Calculated properties

compound; symmetry; system; functional; remark; result
Ge; -; O_i–N_Ge, at the measured lattice, charge 0, spin 1/2, about C1 symmetry, nucleus: Ge with 4 Ge at 2.45 Å, 4.03 Å from the atom with the most spin, the higher in isotropic coupling's size of 2 such; DD-PBE0 on HSE06 geometries; the isotropic part lacks core polarization; "⁷³Ge Fermi contact hyperfine interaction -14.8 MHz; ⁷³Ge axial hyperfine parameter b (defined by A∥ = a + 2b) -1.75 MHz"
alpha-Al2O3; R-3c; point defect Au_Al, charge -1, spin 1/2, about C1 symmetry, nucleus: O with 3 Al at 1.82 to 1.96 Å and 1 Au at 2.26 Å, 2.26 Å from the atom with the most spin; HSE06 hybrid DFT; -; "Fermi contact hyperfine coupling a_iso of ¹⁷O -54.5 MHz; axial component of the ¹⁷O hyperfine tensor, (A∥ − A_iso)/2 -18.0 MHz; ¹⁷O quadrupolar coupling constant CQ 2.15 MHz; EFG asymmetry (Vxx − Vyy)/Vzz 0.79; spin density integrated over the atom's Voronoi cell 0.103 electrons; net s-electron spin within the atom's projector augmented-wave sphere 0.007 electrons"
Si(001)-(2×1) slab with the remaining surface sites passivated by hydrogen; -; band of the symmetric Si-H stretch of SiH3 bonded to Ge (one mode per cell) at the reacting site after the step SiH3CH3(g) → SiH3* + CH3* (at the two atoms of one dimer (bare Si and bare Ge)), lateral cell size 2.4 nm²; r²SCAN+rVV10; the product may have lower forms; "harm. freq. 2198 1/cm; Morse-estimated fundamental ν01 2121 1/cm; harmonic freq. (deuterated, H → D) 1564 1/cm"
surface reaction Al(N(CH3)2)Cl2(ads) → Al(N(CH3)2)Cl(ads) + Cl(ads) on RuAl(110) with Al/Ru termination; -; -; rev-vdW-DF2; this method missed its lab check; "Ea from the adsorbed reactant 0.18 eV; Ea,app (from the gas-phase reactant) -2.47 eV"
amorphous oxide of Ga and Zn in the atomic ratio 1:1; -; "Ga atom (bonded to 4 O; to 5 O without the defect; 3.05 Å from the defect) at an O vacancy holding one H (charge -1; as H on metal; the missing O was bonded to 1 Ga and 3 Zn; nearest metals Ga at 1.8 Å, Zn at 2.6 Å, Zn at 2.6 Å, Zn at 2.7 Å and Ga at 2.8 Å)"; r2SCAN meta-GGA; "not checked against measurements; a learned potential made the glass; metals trap two of the electrons; includes a lasting rearrangement of the glass; without the cell's charged background, about 0.2 eV higher per unit of positive charge; with the core hole its sign may differ"; "Ga 1s XPS binding energy shift (initial-state approximation) referenced to the mean of all Ga sites in the defect-free film 0.04 eV; initial-state contribution to the Ga 1s binding energy shift, referenced to the same atom with no defect present 0.19 eV"
GaAs; -; V_As–N_As, overall spin moment 0 μB when the defect charge is +1, 1 μB when it is 0; DD-r²SCAN; "one charge is never the lowest (negative U); such values missed their lab check"; free-to-bound emission linewidth at 0 K (hole capture in charge state 0) 0.16 eV
solid Ba(C5Me5)2(C4H13N3) (C4H13N3 has SMILES NCCNCCN); -; disordered molecular crystal modeled as ordered, space group C2/c, 4 formula units in the primitive cell; rev-vdW-DF2; "this method missed its lab check on differences between like compounds; probably too high, as the crystal has no thermal expansion or disorder; a very soft mode may overstate the entropy and pressure"; ΔS_subl (T = 298 K, P = 1 bar) 252 J/(mol K)
aqueous cleavage of the Si-Ge bond of Si(OH)2-Ge on an edge of a ten-atom cage cut from silicon and capped with H, as on a (100) face, with Si elsewhere (a cluster model of SiGe) by F⁻; -; 3 additional explicit water molecules, 1 M etchant, associative mechanism; r²SCAN-D4/SMD//B3LYP-D4; "this method missed its lab check; the change with temperature is unreliable; ωB97M-V's barriers for Ge and SiGe are far above those from measured etch rates"; log10(k_Eyring/s⁻¹) per bond at 80 °C with 1 mol/L etchant 6.8
reaction Ti(N(CH3)2)3(Cp)* + H* → Ti(N(CH3)2)3* + CpH* on Si/Ti-terminated C54-TiSi2(131) (axes a < b < c); -; -; harmonic transition-state theory on optB88-vdW//rev-vdW-DF2; "the same calculation in rev-vdW-DF2 missed its lab check on barriers; only an estimate, as no saddle converged"; log10 kb (s⁻¹ per site, unit coverages) at 300 °C -5.2
reaction NiCp(NO)(g) + 2 SiH3N(CH3)2(g) → NiSi2(s) + 2 CH3NCH2(g) + 3/2 C2H2(g) + HCN(g) + CO(g) + 9/2 H2(g); -; -; optB88-vdW//rev-vdW-DF2; this method missed its lab check, putting depositions too far uphill; "reaction energy (electronic) 5.07 eV; thermodynamic driving force as ΔG of reaction at 200 °C, each gas at 1 bar -0.31 eV; thermodynamic driving force as ΔG of reaction at 300 °C, each gas at 1 bar -1.26 eV; thermodynamic driving force as ΔG of reaction at 400 °C, each gas at 1 bar -2.23 eV"
second intermediate of Sn-O bond cleavage by H2O2 (O-O bond intact) in water, computed on the Sn(OH)-OSnOH cluster model of SnO; -; "3 further explicit waters, etchant at 1 mol/L, a path on which the metal first binds the new group; at this point: with the bond whole and a new group other than water on the metal"; B3LYP-D4/C-PCM; -; Sn–O distance to the leaving group 2.167 Å
substitutional Ir at a top-layer Si site of the Si-terminated TaSi2(10-12) surface; -; Ir displaced from the lattice site after relaxation; BEEF-vdW on rescaled rev-vdW-DF2 geometries; the same calculation in rev-vdW-DF2 missed its lab check on pure metals; "E_sub (Ir replacing Si, solid Ir and Si as references) 1.30 eV; solute segregation energy (zero at the corresponding site 4.2 Å deep, negative where this site is more stable) 0.04 eV"
IrAl; Pm-3m; Nb migration by the vacancy mechanism, on Al's site, paired with a vacancy of Al; r2SCAN meta-GGA; "not checked against measurements; the ideal crystal is unstable in this method; may not be converged with the cell's size"; impurity–vacancy binding energy (positive if attractive) 0.39 eV
baddeleyite-type HfO2; -; point defect Lu_Hf, charge 0, spin 1/2, about C1 symmetry, nucleus: Hf with 7 O at 2.04 to 2.22 Å, 2.21 Å from the atom with the most spin; DD-PBE0 on HSE06 geometries; a lower, rearranged state exists; spin density integrated over the atom's Voronoi cell -0.012 electrons
zinc-blende ZnS(110) with one H2S per top-layer Zn, one third dissociated to SH + H; -; O atom (bonded to S and Zn of the surface) of reacted O3 (split into HO2 (with H from the slab, on S) and HOS (with SH from the slab, on Zn)), θ = 0.82 nm⁻²; HSE06 ΔSCF on r²SCAN+rVV10 geometries; "not checked against measurements; the surface is metastable, as it has a lower form; other products may be lower"; BE(O 1s) − BE(O 1s, O bonded to O in O3 gas) -4.18 eV
a free-standing (100) film of 6 cation layers cut from β (C2/m) Ga2O3; -; indexed on a 12.2 × 3.0 × 5.8 Å cell, 2×1 cell, bare, doped with 2 Mg for Ga and 1 O vacancy per 35 Å² cell, dopants in the outermost cation layer; r²SCAN+rVV10; not checked against measurements; "mean CN_eff(Mg) 3.75; average Mg bond length 1.972 Å; mean net atomic charge of Mg from Bader analysis 1.67 e; minimum distance between magnesium atoms 2.85 Å; shortest Mg–vacancy distance d(Mg–V_O) 2.08 Å; mean Δ(bond vector) far from dopants 0.00 Å"